First-principles data

CuAu-I ordered InGaAs2 in P-4m2, Zn on Ga's site next to a vacancy of As, In and Ga in alternate (001) planes (the real alloy is mostly random), charge +2, atom: As with 1 Zn at 2.40 Å, 1 Ga at 2.45 Å and 2 In at 2.61 to 2.64 Å, 2.4 Å from the defect by PBEsol ΔSCF on r2SCAN geometries (remark: such values missed their lab check; one k-point can split like atoms by about 0.3 eV) -> change in arsenic 3d binding energy from its perfect-crystal value 0.21 eV
Al2O3/As-terminated In0.5Ga0.5As(001), As atom (bonded to 1 H at 1.51 Å, 1 Al at 2.45 Å, 1 Ga at 2.53 Å and 1 In at 2.66 Å; bonded to the added H; 1.4 Å into the In0.5Ga0.5As from the interface) at a regular As-As bond with added 2 H (charge +2; 1.1 Å into the In0.5Ga0.5As from the interface) in a stack by HSE06 ΔSCF (remark: atoms' shifts narrowly missed their lab check; one small model of the interface; the alloy is an ordered stand-in; atoms move off their sites) -> As 3d binding energy shift referenced to the average in the interior of defect-free In0.5Ga0.5As 0.89 eV